Simulation summary

* Cl* on O-precovered, Si-terminated tetragonal WSi2(112) (7.2 O/nm²), simulation cell of 1.24 nm² in the surface plane: rev-vdW-DF2 (remark: the surface itself rearranges; the layer rearranges into a lower form than its reference; the layer has a lower arrangement that the search missed; the search may have missed a lower arrangement of the layer; may include a further rebuilding of the surface) shortest bond from adsorbate Cl to surface Si 2.08 Å
* F_O defect in a-In-Ga-Zn-O with a cation ratio of In:Ga:Zn = 4:1:1, Fermi level at Ec, reference states 1/2 F2 and 1/2 O2, first shell of the O site before defect formation: Ga 2.00 Å, Zn 2.07 Å, In 2.27 Å, In 2.30 Å: HISS (remark: a learned potential made the glass; not checked against measurements; one site in one model; includes a lasting rearrangement of the glass) formation energy (charge +1) -1.10 eV
* aqueous oxidation of the Si-Si bond of SiH2-SiH2 in the ring SiH2(SiH2)5 (a cluster model of amorphous silicon) by H2O2, explicit solvation by 3 extra waters, 1 molar etchant, oxidation in more than one elementary step: ωB97M-V/SMD//B3LYP-D4 (remark: this method missed its lab check) gas-phase electronic part of the Gibbs energy barrier at 25 °C 76.4 kJ/mol, continuum solvation part of the Gibbs energy barrier at 25 °C 3.7 kJ/mol, zero-point part of the Gibbs energy barrier at 25 °C -3.4 kJ/mol, thermal enthalpy part of the Gibbs energy barrier at 25 °C 0.6 kJ/mol, entropic (-TΔS) part of the Gibbs energy barrier at 25 °C 51.5 kJ/mol
* gaseous Ru(CH3N(CH3)NH)Cl3: PBE0-D3(BJ)//ωB97X-D3(BJ) (remark: a ground state's spin is unsure) energy of the triplet relative to the singlet -3.5 kJ/mol
* excess bromine atom in a-Ti42Si8N50, mean across supercells, quantum tunneling not included: RPBE + harmonic transition-state theory on rescaled r²SCAN geometries and vibrations (remark: not checked against measurements; the glass itself settled at a site, which makes this unsure; a most stable site has a host atom moved to another place, and a lower one may have been missed; an unconverged hop may be higher; leaves out a cell with no converged saddle; for H in metallic glasses such barriers are mostly above the measured ones; a learned potential made the glass; may be off by several orders of magnitude) log10 of the diffusivity in m²/s (25 °C) -81.4, log10 of the diffusivity in m²/s (100 °C) -66.4, log10 of the diffusivity in m²/s (400 °C) -40.0
* amorphous phase of In-Ga-Zn-O with 3:2:1 cation stoichiometry, O atom (bonded to 1 In and 2 Ga; 1.73 Å from the defect) at an O vacancy holding one H (charge +1; as H on metal; the missing O was bonded to 1 In and 2 Ga; nearest metals Ga at 1.7 Å, Ga at 2.1 Å, In at 2.5 Å, Ga at 3.0 Å and Zn at 3.6 Å): r²SCAN (remark: not checked against measurements; a learned potential made the glass; without the cell's charged background, about 0.2 eV higher per unit of positive charge; with the core hole its sign may differ) initial-state O 1s binding-energy shift (relative to its element's mean in the defect-free film) 0.32 eV, initial-state O 1s binding-energy shift (relative to the same atom without the defect) 0.15 eV
* 4H-carborundum, complex of a nitrogen dopant on a carbon site and a missing carbon atom (NC–VC), C h site and C k site, spin polarization 0 μB at q=+1, 1 μB at q=0, metastable atomic arrangement at q=0: DD-r²SCAN + one-dimensional multiphonon theory with HSE06 coupling (remark: a lower electronic state was found; other routes probably dominate; such values missed their lab check badly, and real capture can be far faster) direct multiphonon capture cross-section at 300 K (hole capture at charge 0) 2.6e-23 cm²
* interstitial H in amorphous In2O3 (in cells of 150 atoms), sample #3, 150 atoms: r²SCAN (remark: a learned potential made the glass; not checked against measurements) mean energy over all O sites, relative to the most stable form found (charge +1) 0.82 eV, standard deviation of the energy over all O sites (charge +1) 0.35 eV
* surface dissociation step C2H5* + * → C2H4* + H* on Hf/N-terminated HfN(100): optB88-vdW//rev-vdW-DF2 (remark: not checked against measurements) reaction energy (each species adsorbed separately) 0.22 eV
* (001)-oriented polar orthorhombic Hf0.5Zr0.5O2 (space group Pca2_1) between short-circuited titanium-terminated TiC(111) electrodes, abrupt monodomain MFM stack, ordered alloy of 8 cation layers, rs-TiC strained to the ferroelectric's lattice, P with respect to cubic fluorite: r²SCAN+rVV10 (remark: not checked against measurements; the film became distorted at an interface) out-of-plane electric field in the film (negative if it opposes the polarization) -2.7 MV/cm
* CoSi2 (cobalt disilicide) (Fm-3m), cleavage fracture on a (111) plane decorated with F_Si substitutional defects, fluorite-type structure, 2.05 F per nm² (1 per 4 primitive surface cells), charge-neutral cell, cleaved between atomic planes 1.53 Å apart, Si-terminated on both sides: r²SCAN traction (at a rigid opening of 0.25 Å) 22.3 GPa, traction (at a rigid opening of 0.45 Å) 25.6 GPa, traction (at a rigid opening of 0.65 Å) 22.8 GPa, traction (at a rigid opening of 0.9 Å) 17.0 GPa, traction (at a rigid opening of 1.4 Å) 7.50 GPa, traction (at a rigid opening of 2.2 Å) 2.35 GPa
* bimolecular gas-phase abstraction step H + RhH(PF3)4 → Rh(PF3)4 + H2: PW6B95-D3(BJ)//ωB97X-D3(BJ) (remark: the same calculation in ωB97M-V missed its lab check on transition metals' reaction enthalpies) reaction enthalpy at 298 K -121.9 kJ/mol
* Al diffusion along the Σ13 (31-40)[0001] symmetric tilt grain boundary in hcp Ru: r²SCAN (remark: this method missed its lab check) energy of the substitutional Al above the most stable state of Al there 0.00 eV, energy of the pair of substitutional Al and a vacancy on Ru sites above the most stable state of Al there 1.20 eV, energy of the Al interstitial or interstitialcy above the most stable state of Al there 1.84 eV
* amorphous phase of In-Ga-Zn-O with 1:4:1 cation stoichiometry, O atom (of those within 4 Å) whose 1s level changes most at an O vacancy holding one H (charge +1): r²SCAN ΔSCF (remark: not checked against measurements; a learned potential made the glass; without the cell's charged background, about 0.2 eV higher per unit of positive charge; some sites include a lasting rearrangement of the glass) core-level O 1s binding-energy shift (relative to its element's mean in the defect-free film, mean over 24 sites) 0.37 eV, core-level O 1s binding-energy shift (relative to its element's mean in the defect-free film, lowest of 24 sites) -0.53 eV, core-level O 1s binding-energy shift (relative to its element's mean in the defect-free film, highest of 24 sites) 1.03 eV, core-level O 1s binding-energy shift (relative to its element's mean in the defect-free film, mean over the 3 sites where it's bonded to 2 Ga and 1 Zn) -0.12 eV, core-level O 1s binding-energy shift (relative to its element's mean in the defect-free film, mean over the 9 sites where it's bonded to 3 Ga) 0.56 eV
* pristine NiAl(110), ordered monolayer of the carboxylic acid C13H10O2 (R-COOH → RCOO* + ½ H2, R = biphenyl-4-yl): r²SCAN+rVV10 on rev-vdW-DF2 geometries (remark: this kind of calculation missed its lab check) packing density with the lowest energy per molecule (out of 3.46 and 4.33) 4.33 molecules/nm²
* Re_6 cluster adsorbed on Rh(111), putative global minimum, unreacted with the surface: RPBE (remark: the same calculation in r2SCAN+rVV10 missed its lab check) binding energy per atom against isolated adatoms (positive if bound) 1.10 eV, energy to detach one atom as an isolated adatom 1.49 eV, energy per atom relative to the bulk metal 1.35 eV, binding energy per atom against free atoms (positive if bound) 5.69 eV, energy to split into adsorbed clusters of 4 and 2 atoms 2.21 eV, energy to split into adsorbed clusters of 3 and 3 atoms 1.92 eV